Simulation summary

dissociation of adsorbed Pt(CH3) into Pt* and CH3* on Pt(111); r2SCAN+rVV10//rev-vdW-DF2 (remark: the same calculation in rev-vdW-DF2 missed its lab check; the barrier may be far too high, as the top wasn't joined to the reactant; no saddle, as the path falls straight to the products); energy of the proposed path's top above the adsorbed reactant 0.64 eV
bare Ag(111) substrate, ordered monolayer of the phosphonic acid C7H9O3P (R-PO(OH)2 → RPO3H* + ½ H2, R = benzyl), 2-molecule cell, 3.97 molecules/nm²; rev-vdW-DF2; mean number of bonds to the surface 3 per molecule; mean bond length from the molecule's O to the surface's Ag 2.40 Å
the reaction SiH2Cl2* → SiHCl2* + H* on Co/Si-terminated CoSi(100) precovered with 0.6 iPr-dad per nm², 1.56 nm² cell, iPr-dad: 1,4-diisopropyl-1,4-diazabutadiene; r2SCAN+rVV10//rev-vdW-DF2 (remark: not checked against measurements; the energy of spin polarization is rev-vdW-DF2's; an adsorbed state may be short-lived; the slab's lower magnetic state isn't used); reaction energy (each species adsorbed separately) -0.26 eV
reaction of HF2⁻ with the SiGe oxide model cluster Ge(OH)3-OSiH3 in water that breaks the Ge–O bond, microsolvated by 4 extra waters, 1 mol/L etchant, associative route; ωB97M-V/C-PCM//B3LYP-D4 (remark: this method missed its lab check); Gibbs energy barrier at 25 °C (largest rise from the reactants or any minimum reached first) 30.6 kJ/mol; log10 of the Eyring rate per bond in s⁻¹ (25 °C, 1 mol/L of etchant) 7.4
an extra O atom in amorphous Ti60Ni40, in one cell, at the most stable site, with nearby atoms Ti 2.09, Ti 2.09, Ti 2.12, Ti 2.13, Ti 2.14, Ti 2.17 Å away; r2SCAN (remark: a learned potential made the glass); vibrational frequency of O in the fixed host (lowest of three modes) 381 cm⁻¹; vibrational frequency of O in the fixed host (middle of three modes) 407 cm⁻¹; vibrational frequency of O in the fixed host (highest of three modes) 440 cm⁻¹
baddeleyite-type HfO2, Lu_Hf-Cu_i pair, charge +1, spin 1/2, about C1 symmetry, nucleus: O with 1 Cu at 1.91 Å, 2 Hf at 2.11 to 2.18 Å and 1 Lu at 2.25 Å, 1.91 Å from the atom with the most spin; HSE06; isotropic ¹⁷O hyperfine coupling a -39.5 MHz; axial ¹⁷O hyperfine coupling b (A∥ = a + 2b) -16.4 MHz; quadrupole coupling eQVzz/h of ¹⁷O -3.76 MHz; field-gradient asymmetry η 0.51; net spin on the atom (in its Voronoi cell) 0.091 electrons; net s spin on the atom (in its PAW sphere) 0.005 electrons
a free-standing (001) film of 6 cation layers cut from polar orthorhombic (Pca21) ZrO2, polar axis c, 1×2 cell, with 2 × (OH⁻ added on the positive face and H⁺ added on the negative face), doped with 1 Hf for Zr per 53 Å² cell, dopants in the outermost cation layer at the polarization's positive face; r2SCAN+rVV10 (remark: this method missed its lab check); segregation energy from the film's middle (negative if favorable) 0.025 eV per Hf
individual Mg atom on the (0001) surface of Os; transition-state theory on PBEsol with r2SCAN+rVV10's prefactor (remark: the same calculation in r2SCAN+rVV10 missed its lab check on barriers; only a scale, as the barrier is under 3 kT); rate per path of hopping in the easiest direction (100 °C) 1.5e+11 s⁻¹; rate per path of hopping in the easiest direction (250 °C) 3.4e+11 s⁻¹; rate per path of hopping in the easiest direction (400 °C) 5.4e+11 s⁻¹
HfSiO4 (I41/amd), F on O's site next to P on Si's site, charge 0, atom: P with 3 O at 1.57 to 1.59 Å and 1 Si at 2.33 Å, part of the defect; HSE06 ΔSCF on r2SCAN geometries (remark: such values missed their lab check, which had only other elements); core-level P 2p binding-energy shift (relative to P on Si's site at charge +1) -2.49 eV
tetragonal WSi2 (#139), P at a vacancy trap on the W sublattice, P with 7 Si and 1 W neighbors; r2SCAN+rVV10 on rescaled r2SCAN geometries (remark: not checked against measurements); binding energy of interstitial P to the vacancy (positive if they attract, without zero-point energy) 4.52 eV; binding energy of interstitial P to the vacancy (positive if they attract, with zero-point energy from r2SCAN) 4.55 eV
Zn2SnO4 (P4122) with 6.25% of the Zn sites occupied by Al (1.5×10²¹ cm⁻³), ordered array of neutral impurities, 6 nearest-neighbor O, pure host's r2SCAN lattice, local symmetry 2, spin-orbit coupling neglected; LAK on r2SCAN geometries (remark: not checked against measurements); number of free electrons per dopant 1
cubic BN, C_N-Mg_B pair, ground-state configuration in each charge state; r2SCAN (remark: not checked against measurements); lowest principal value of the elastic dipole (positive if it expands the crystal) (charge -1, Fermi level at the valence band top) 23.8 eV; middle principal value of the elastic dipole (positive if it expands the crystal) (charge -1, Fermi level at the valence band top) 31.3 eV; highest principal value of the elastic dipole (positive if it expands the crystal) (charge -1, Fermi level at the valence band top) 31.3 eV
(2×1)-reconstructed Si0.5Ge0.5(100) surface with each dimer atom terminated by one chlorine atom, etch step (*Ge)GeCl3 + HCl(g) → *GeH + GeCl4(g) (HCl breaking the last Ge-Ge back bond; once the site has reacted with 2 Cl2), at the Ge initially coordinated to three Cl (2.17, 2.17, 2.18 Å) and one Ge (2.57 Å), cleavage of its 2.57 Å bond, 1.22 nm² surface cell; RPBE//r2SCAN+rVV10 (remark: r2SCAN+rVV10 missed its lab check on barriers; includes the strain of a crowded layer; one random arrangement of the alloy); activation barrier (from the adsorbed state) -0.25 eV; transition-state energy (relative to the separated reactants) -0.19 eV; overall barrier (largest rise from any state to a later one, desorption included) 0.06 eV
additional F atom in a-W64B20N16, single-cell value, strongest binding site, W neighbor distances 2.08/2.18/2.30 Å, w/o ZPE; r2SCAN (remark: not checked against measurements; a most stable site has a host atom moved to another place, and a lower one may have been missed; a learned potential made the glass); solution energy at the most stable site (per atom, from F2 gas) -2.14 eV
second transition state in the aqueous cleavage of the Si-N bond of SiF-NH at a corner of the cage Si4(NH)6, whose other corners bear H (a cluster model of silicon nitride) by F⁻, 3 further explicit waters, etchant at 1 mol/L, associative path; at this point: H transfer; ωB97M-V/SMD//B3LYP-D4; Si-N Wiberg bond order (bond to the leaving group) 0.69; intrinsic atomic orbital charge on the leaving N -1.18 e
(0001)-oriented SiO2 in the α-quartz phase with an uncovered, siloxane-bridged surface, reaction H2 → H* + H* (dissociative adsorption), computational cell spanning 1.44 nm^2; transition-state theory on HSE06-D3(BJ)//r2SCAN+rVV10 with a CCSD(T) cluster correction (remark: r2SCAN+rVV10 missed its lab check on barriers; another bond may react more easily; may be largely strain); log10 of the rate of crossing the barrier in s⁻¹ (from the gas at 1 Torr, per free site, 100 °C) -42.5; log10 of the rate of crossing the barrier in s⁻¹ (from the gas at 1 Torr, per free site, 200 °C) -32.6; log10 of the rate of crossing the barrier in s⁻¹ (from the gas at 1 Torr, per free site, 300 °C) -26.3; log10 of the rate of crossing the barrier in s⁻¹ (from the gas at 1 Torr, per free site, 400 °C) -21.8
fluorinated α-Al2O3(1-102) (8.2 nm⁻² terminal F, 8.2 nm⁻² bridging F) with adsorbed OH, molecularly adsorbed at 0.82 per nm²; r2SCAN+rVV10 (remark: the gap nearly closes, so it's sensitive to the cell and method; the surface is metastable, as it has a lower form; a bond of the surface opens); net Bader charge on the adsorbate -0.82 e; vacuum level shift on adsorption -1.99 eV; magnitude of the adsorbate's Hirshfeld spin moment 0.00 μB
B out-diffusion at the Co/Si-terminated CoSi2(110) surface, B areal density 1.2 nm⁻², from the energetically preferred site 2.15–4.3 Å below the surface to that in the top 2.15 Å; r2SCAN+rVV10 on rescaled rev-vdW-DF2 geometries (remark: not checked against measurements; a lower route may have been missed; the saddle leads to a state with a displaced host atom; not the effective barrier, as the route passes a lower minimum that would trap the atom); energy of the saddle point relative to the starting site (without zero-point energy) 0.92 eV
indium zinc oxide (amorphous, 2 In per 1 Zn), O atom (bonded to 3 In at 2.10 to 2.18 Å), pristine, quenched model 8; r2SCAN (remark: such values missed their lab check; a learned potential made the glass); quadrupole coupling C_Q of ¹⁷O 4.35 MHz; field-gradient asymmetry η 0.23
gaseous Ru(NH2)(hfac)(CO)2, name: amidodicarbonyl(hexafluoroacetylacetonato)ruthenium; PBE0-D3(BJ)//ωB97X-D3(BJ) (remark: not checked against measurements); vertical ionization energy 8.50 eV; adiabatic ionization energy 7.89 eV; vertical electron affinity 1.44 eV; adiabatic electron affinity 2.00 eV; anion vertical detachment energy 3.28 eV
glassy Hf2Si2O5N2, one N2 molecule, site of lowest insertion energy in one supercell, nearest atom of the unperturbed glass 2.42 Å from its center, tightest contact N–O 2.57 Å, thermal motion neglected; r2SCAN+rVV10 (remark: a learned potential made the glass); harmonic wavenumber of the guest with the glass held still (highest mode) 2480 cm-1; harmonic wavenumber of the guest with the glass held still (2nd highest mode) 270 cm-1; harmonic wavenumber of the guest with the glass held still (3rd highest mode) 230 cm-1; harmonic wavenumber of the guest with the glass held still (4th highest mode) 140 cm-1; harmonic wavenumber of the guest with the glass held still (5th highest mode) 100 cm-1; harmonic wavenumber of the guest with the glass held still (6th highest mode) 90 cm-1
surface reaction Ni(C2H5)Cl* + H* → NiCl* + C2H6* on the Al-terminated Ni2Al3(10-11) surface; RPBE//rev-vdW-DF2 (remark: this method puts whole depositions too far uphill); reaction energy (each species adsorbed separately) -0.21 eV
trigonal Ta2C (#164), vacancy-mediated Os diffusion, on the Ta sublattice, in a pair with one Ta vacancy; optB86b-vdW on r2SCAN geometries (remark: the same calculation in r2SCAN missed its lab check); activation energy of diffusion at a fixed vacancy concentration 2.77 eV
hexagonal Ti5Si3 (#193), F at a vacancy trap on the Ti sublattice, lowest in energy of the symmetry-distinct Ti sites, F–Ti coordination number 5; r2SCAN; Bader charge of F -0.85 e; Bader volume of F 10.8 Å³